## clean Mo(110), reaction [C4H10O3P]* + Mo(cht)(CO)3 → [C4H10O3P]Mo(cht)(CO)2* + CO (Mo(cht)(CO)3 = tricarbonyl(cycloheptatriene)molybdenum) at a full inhibitor layer of butylphosphonic acid (bound by BuPO3H2 → PC4H10O3* + ½ H2; 5.9 per nm²), in-plane cell area 1.54 nm², pressure of the gas 10 Pa
transition-state theory on optB88-vdW//r2SCAN+rVV10 results
remark: not checked against measurements; from a constrained structure, not a true saddle; with estimated vibrations
log10(k/s⁻¹) from the adsorbed state at 250 °C: -56.6

## TiN(100) (clean surface), tricarbonyl(trimethylenemethane)ruthenium adsorbed on a full inhibitor layer of 1-hexyne (bound by BuCCH → C6H9* + ½ H2; 5.6 per nm²), A = 1.78 nm² per cell
r2SCAN+rVV10 results
remark: its electronic state is in doubt
shortest O–H distance between the molecule and an inhibitor (O in the molecule, H in the inhibitor): 2.57 Å
precursor Ru height above the top non-hydrogen atom of the undisturbed layer: 3.3 Å
adsorbate net charge from Bader analysis: -0.01 e

## aqueous oxidation of the Si-Si bond of SiH2-SiH2 in the ring SiH2(SiH2)5 (a cluster model of amorphous silicon) by HO2⁻, 3 extra explicit H2O, [etchant] = 1 M, multistep oxidation pathway
r2SCAN-D4/SMD//B3LYP-D4 results
remark: this method missed its lab check; the change with temperature is unreliable
log10 of the per-bond transition state theory rate in s⁻¹ at 80 °C in 1 M etchant: 6.4

## amorphous SiO2 with 4.1 OH per nm², reaction [C6H4N3]* + MoCl5 → Cl* + [C6H4N3]MoCl4 at a full inhibitor layer of benzotriazole (bound by benzotriazole + OH* → C6H4N3* + H2O; 2.1 per nm²), less one molecule per cell,, 1.45 nm² cell, gas at 10 Pa
transition-state theory on rev-vdW-DF2//r2SCAN+rVV10 results
remark: not checked against measurements; from a constrained structure, not a true saddle; one patch of a glass that a learned potential made; the reference layer relaxed to a lower form; the slab has a lower form; with estimated vibrations
log10(k/s⁻¹) from the adsorbed state at 400 °C: -0.4

## I-exchanged Si(111):H (one H per top Si atom) with 7.8 H per nm² converted to I, surface area of 1.15 nm² per cell
r2SCAN+rVV10 results
remark: from a provisional projection
back-bond strength as mean ICOHP before modification, Si–Si bonds that stay intact at surface Si bonding to 1 added I: -5.55 eV
bond-averaged ICOHP for intact back bonds from surface Si with 1 added I to neighboring Si, after modification: -5.49 eV

## sulfur atom replacing platinum in a free-standing 1T-PtS$_2$ monolayer
r2SCAN+rVV10 results
remark: not checked against measurements
formation energy when neutral (from α-S and fcc Pt): 2.74 eV
neutral defect formation energy (Pt-rich): 3.29 eV
neutral defect formation energy (S-rich): 1.64 eV

## a bilayer of H-MoSTe (S-Mo-Te from the bottom) on WSe2 in AbA AcA stacking, sites lettered from the bottom, anions in capitals, strained to a common lattice
optB86b-vdW results
remark: not checked against measurements; sensitive to the choice of valence shells
relative energy with respect to AbA BaB stacking: 73.90 meV per unit cell
perpendicular distance between facing atomic planes of neighbouring layers: 3.655 Å

## NiSi [Pnma], free-standing 0.67 nm thick (010) film, 4 atomic layers, with 3.5 O atoms/nm² adsorbed in an ordered layer on the top face, 300 K, current along [001]
r²SCAN results
remark: not checked against measurements
ballistic electrical conductance per unit transverse length: 2.64 G₀/nm
ballistic conductance per unit cross-sectional area: 0.306 ×10¹⁵ S/m²
ballistic conductance per unit area normalised by its bulk value: 0.609
conductivity ratio σ/σ$_{bulk}$ assuming equal, constant relaxation times: 0.275
ballistic conductance normalised by that of the bare film for the same transport direction: 0.626

## reaction Ru(tmm)(CO)2* → Ru(CO)2* + tmm* on Ru(0001) precovered with 9.8 O per nm², 1.02 nm² cell, tmm: trimethylenemethane
RPBE//rev-vdW-DF2 results
remark: this method puts whole depositions too far uphill
ΔE of reaction with adsorbates at infinite separation: -0.29 eV

## amorphous Ga-Zn mixed oxide with a molar Ga-to-Zn ratio of 1:5, Ga atom (neighbours O at 1.82, 1.85 and 1.86 Å; nearest metal Ga at 2.90 Å; 2.0 Å from the defect) with the most spin in its sphere at an O vacancy (charge +1; the missing O was bonded to 2 Ga and 1 Zn; nearest metals Ga at 1.8 Å, Ga at 2.0 Å, Zn at 2.6 Å, Zn at 3.0 Å and Zn at 3.4 Å)
LAK on r2SCAN geometries results
remark: a learned potential made the glass; this form is never the stable one in HSE06
s-like net spin within the atom's PAW radius: 0.042 electrons
p-electron spin moment of the atom within its PAW sphere: 0.070 electrons
spin-up minus spin-down d occupation in the atom's PAW sphere: 0.012 electrons

## rock-salt TiC [Fm-3m], B migration by the interstitial mechanism, path: the lowest for long-range travel
PBEsol results
remark: not checked against measurements
lowest principal value of the migration dipole tensor, P$_{saddle}$ − ⟨P$_{ground}$⟩ with the ground state averaged over its orientations (positive when it dilates the lattice): -2.6 eV
intermediate principal component of the activation elastic dipole, saddle point minus orientation-averaged ground state (positive if it expands the crystal): 1.7 eV
maximum eigenvalue of the elastic dipole difference P$_{saddle}$ − ⟨P$_{gs}$⟩, with ⟨ ⟩ the average over orientations (positive = expansive): 16.7 eV

## polar orthorhombic (Pca21) HfO2 with uncompensated vacancies on 6.25% of the O sites, stress-free, Hf32O60 cell, uniform polarization reversal with oxygen crossing the cation planes, through Pbcm
r2SCAN+rVV10 results
volume per cation at the transition state: 31.51 Å³
theoretical band gap (at the transition state): 1.70 eV

## O vacancy with added H near the amorphous Al$_2$O$_3$/amorphous In$_3$GaZn$_2$O$_8$ interface, in the amorphous In$_3$GaZn$_2$O$_8$, 0.6 Å away from interface 2
HSE06 results
remark: one site in one model; a lower structure may be missing; the passivant doesn't stay bonded at the defect; not checked against measurements
E$_B$, positive when bound, relative to interstitial H 5.3 Å deep in amorphous In$_3$GaZn$_2$O$_8$, E$_F$ = E$_{VBM}$ of amorphous In$_3$GaZn$_2$O$_8$: -1.05 eV
binding energy relative to interstitial H 5.3 Å into amorphous In$_3$GaZn$_2$O$_8$, bound positive, midgap Fermi level of amorphous In$_3$GaZn$_2$O$_8$: -1.05 eV

## ordered Hf$_{0.5}$Zr$_{0.5}$O$_2$ [Pc], Ge-for-Hf substitution ($\mathrm{Ge_{Hf}}$), polar orthorhombic phase, Hf and Zr in alternate (001) planes, charge +1, spin 1/2, about C1 symmetry, nucleus: Hf with 7 O at 2.09 to 2.25 Å, 3.7 Å from the atom with the most spin
HSE06 results
remark: the isotropic part lacks core polarization
isotropic hyperfine coupling constant of ¹⁷⁷Hf: -7.84 MHz
axial hyperfine constant b of hafnium-177 with A∥ = a + 2b: 0.21 MHz

## reaction N2H4* → 2 NH2* on Ir(111) precovered with 1.9 (MeCp) per nm², in-plane cell area 1.61 nm²
rev-vdW-DF2 results
remark: not checked against measurements
ΔE of reaction with adsorbates at infinite separation: -1.05 eV

## gas-phase dissociation MoCp(CO)(NO) → MoCp(CO) + NO
r2SCAN-D4//ωB97X-D3(BJ) results
remark: not checked against measurements; a ground state's spin is unsure
D_0: 3.72 eV